Q: What does RPBE//r2SCAN+rVV10 give for the reaction H* + H* → H2(g) (recombinative desorption; both atoms leave one Ge atom) with both atoms from the first of two neighbouring top atoms that aren't dimerised (GeH-H and GeH-H) on H-covered Si(001)-2×1, with its top three layers of Ge (2.36 nm² cell) (remark: r2SCAN+rVV10 missed its lab check on barriers)?
A: The energy barrier is 1.56 eV and the reverse barrier from the adsorbed products is 0.72 eV.

Task: estimate the optB88-vdW//r2SCAN+rVV10 result for the reaction SiMe3(NMe2) → C5H14NSi* + H* (by C-H scission; SiMe3(NMe2) = (dimethylamino)trimethylsilane) on disordered RuO₂ adlayer on Ru(0001) with surface OH coverage of 3.8 per nm² (model of native RuOx on Ru) (1.57 nm² cell) (remark: r2SCAN+rVV10 missed its lab check on barriers; includes a change of the surface's moments; includes a rearrangement of the surface; its electronic state is in doubt; one patch of a glass that a learned potential made).
Answer: activation barrier relative to the adsorbed state 1.18 eV

Task: estimate the HSE06-D3(BJ)//r2SCAN+rVV10 result for the reaction N-H* + Hf(NMe2)4 → N-Hf(NMe2)3* + HNMe2 (Hf(NMe2)4 = tetrakis(dimethylamido)hafnium) on amorphous Si₃N₄ surface with 4.3 NH₂ nm⁻² and 4.3 NH nm⁻² (1.16 nm² cell) (remark: r2SCAN+rVV10 missed its lab check on barriers; crowded by its periodic images; its edge-sharing tetrahedra may be unusually reactive; one patch of a glass that a learned potential made; the adsorbed molecule has a nearly broken bond; the slab has a lower form).
Answer: activation barrier relative to the adsorbed state 0.41 eV

Q: What does RPBE//r2SCAN+rVV10 give for the reaction GeH4(g) → GeH3* + H* (dissociative adsorption) at two neighbouring rebonded atoms at a step's foot (bare Si and bare Si) on clean Si(001)-(2×1) terraces separated by rebonded SB steps (4.73 nm² cell) (remark: r2SCAN+rVV10 missed its lab check on barriers; other bonds change too; the steps were kept buckled, though a level form with spins is lower in some methods)?
A: The E_a from the adsorbed state is 0.08 eV.

Q: What does rev-vdW-DF2//r2SCAN+rVV10 give for the etch step (*O)3Si(SH) + HF(g) + H2O(g) → (*O)3SiF + H2O(g) + H2S(g) (HF replacing SH, with H2O as the proton's relay) on (101)-oriented α-cristobalite SiO₂ with 4.9 single surface silanol groups per square nanometer (1.63 nm² cell) (remark: r2SCAN+rVV10 missed its lab check on barriers)?
A: The E_a (from the adsorbed state) is 1.11 eV, the transition-state energy relative to the separated reactants is -0.07 eV and the reverse barrier from the adsorbed products is 1.45 eV.

Task: estimate the HSE06-D3(BJ)//r2SCAN+rVV10 result for the reaction O-SiMe3* + Al2Me6 → O-Al2Me5* + SiMe4 (inhibitor's displacement; following O-H* + SiMe3(NMe2) → O-SiMe3* + HNMe2; the grafted Si is bonded to one O of the surface) on hydroxyl-terminated α-Al₂O₃(0001), 15.3 bridging OH per nm² (1.37 nm² cell) (remark: not checked against measurements; a higher saddle may lie on the way; a lower path may exist; crowded by its periodic images; other bonds change too).
Answer: E_a from the adsorbed state 2.58 eV, transition-state energy relative to the separated reactants 1.70 eV, reverse barrier from the adsorbed products 3.13 eV and energetic span of the reaction path, desorption included (largest rise from any state to a later one) 2.58 eV

Q: What does RPBE//r2SCAN+rVV10 give for the reaction Si(nBu)(OH)3 → Si(nBu)(OH)2* + OH* (Si(nBu)(OH)3 = butyltrihydroxysilane) on clean (100) surface of TiN (1.16 nm² cell) (remark: r2SCAN+rVV10 missed its lab check on barriers)?
A: The activation barrier relative to the adsorbed state is 0.67 eV and the transition-state energy relative to the separated reactants is 0.89 eV.

Task: estimate the optB88-vdW//r2SCAN+rVV10 result for the reaction O-H* + hexyne → O-(hexyne·H)* (hexyne = 3-hexyne) on hydroxylated monoclinic ZrO2(-111), with 4.5 bridging OH per nm² (1.33 nm² cell) (remark: r2SCAN+rVV10 missed its lab check on barriers; a lower path may exist).
Answer: activation barrier relative to the adsorbed state 1.15 eV and transition-state energy relative to the separated reactants 0.27 eV

Q: What does HSE06-D3(BJ)//r2SCAN+rVV10 give for the reaction PH3(g) → PH2* + H* (dissociative adsorption) at the two atoms of one dimer (bare Ge and bare Ge) on clean Ge(001)-(2×1) surface (2.56 nm² cell) (remark: r2SCAN+rVV10 missed its lab check on barriers)?
A: The E_a from the adsorbed state is 0.97 eV, the transition-state energy relative to the separated reactants is -0.16 eV and the reverse barrier height E_b,rev is 1.45 eV.

Q: What does optB88-vdW//r2SCAN+rVV10 give for the reaction [O]* + Mo(NMe2)4 → NMe2* + [O]Mo(NMe2)3 (Mo(NMe2)4 = tetrakis(dimethylamido)molybdenum) at a full inhibitor layer of acetic acid (bound by AcOH → C2H3O* + O* + ½ H2; 3.9 per nm²) on clean Mo(110) (1.54 nm² cell) (remark: not checked against measurements; from a constrained structure, not a true saddle; the adsorbed precursor is ionized, so this holds only at about one per cell; the true top may be higher)?
A: The activation barrier relative to the adsorbed state is 1.59 eV.

Task: estimate the optB88-vdW//r2SCAN+rVV10 result for the reaction FC6H4NH2 → C6H5FN* + H* (by C-H scission) on clean W(110) (1.13 nm² cell) (remark: r2SCAN+rVV10 missed its lab check on barriers).
Answer: activation barrier relative to the adsorbed state 0.92 eV and transition-state energy relative to the separated reactants -1.86 eV

Task: estimate the r2SCAN+rVV10 result for the reaction SiCl2(g) → SiCl2* (addition to dangling bonds; the Si atom bridges the two sites) at an atom of a step's edge and a top atom bonded to it (bare C and bare Si) on H-precovered 4H-SiC(0001) surface with bilayer steps, bare only where the reaction needs open sites (2.62 nm² cell) (remark: this method missed its lab check on barriers; no saddle was found).
Answer: E_act, measured from the start of the reaction coordinate 0.00 eV

Q: What does rev-vdW-DF2//r2SCAN+rVV10 give for the reaction 2 N (adatoms) → N2(g) (desorption of a group V dimer) at two adatoms in neighbouring hollows (bare N and bare N) on clean AlN(0001) with N adatoms (not counting the cost of moving one adatom there from the 2×2 pattern, 1.00 nm² cell) (remark: not checked against measurements; its electronic state is in doubt; the products lie above the transition state; the saddle covers only part of the step)?
A: The energy barrier is 3.04 eV.

Task: estimate the RPBE//r2SCAN+rVV10 result for the reaction O-H* + O-Hf(OH)3* → (O)2Hf(OH)2* + H2O (condensation; following O-H* + HfCl4 → O-HfCl3* + HCl and then O-HfCl3* + H2O → O-HfCl2(OH)* + HCl and then O-HfCl2(OH)* + H2O → O-HfCl(OH)2* + HCl and then O-HfCl(OH)2* + H2O → O-Hf(OH)3* + HCl; the grafted Hf is bonded to two O and one OH of the surface) on hydroxylated monoclinic HfO2(-111), with 2.3 terminal OH and 2.3 bridging OH per nm² (1.31 nm² cell) (remark: not checked against measurements).
Answer: energy barrier 0.80 eV, reverse barrier from the adsorbed products 0.32 eV and energetic span of the reaction path, desorption included (largest rise from any state to a later one) 0.94 eV

Task: estimate the HSE06-D3(BJ)//r2SCAN+rVV10 result for the reaction MoF6 → MoF5* + F* (with one of the surface's OH pulled off it and onto the Mo, so that the unit has no bond to the surface) on amorphous MoO₃ with an OH density of 4.1 nm⁻², as a model of native Mo oxide (1.46 nm² cell) (remark: r2SCAN+rVV10 missed its lab check on barriers; from a constrained structure, not a true saddle; one patch of a glass that a learned potential made).
Answer: activation barrier relative to the adsorbed state 0.26 eV and transition-state energy relative to the separated reactants 0.23 eV

Task: estimate the RPBE//r2SCAN+rVV10 result for the reaction Al (second layer) + Si (top layer) → Al (top layer) + Si (second layer) (direct exchange between the top two layers; the two bonded atoms swap places directly, with no adatom or vacancy to help) on clean Si(001)-2×1, strained by −3.0% in its plane (2.22 nm² cell) (remark: not checked against measurements; its electronic state is in doubt; the reference surface relaxed to a lower form).
Answer: energy barrier 0.88 eV and E_a,rev (from an intermediate) 1.47 eV